When an O vacancy near the interface of Al2O3 on As-terminated In0.5Ga0.5As(001) (1.3 Å into the amorphous Al2O3 from interface 2, the lower As-terminated (001) face of In0.5Ga0.5As against Al2O3, at a site bonded to 3 Al) is calculated with HSE06 (remark: one site in one model; one charge is only metastable; includes a wider rearrangement of the stack; not converged with the cell's size; this method missed its lab check), the transition level above valence band of In0.5Ga0.5As (+1/0) is -0.45 eV, the transition level below conduction band of In0.5Ga0.5As (+1/0) is 0.97 eV, the transition level above valence band of amorphous Al2O3 (+1/0) is 3.18 eV and the transition level below conduction band of amorphous Al2O3 (+1/0) is 2.26 eV.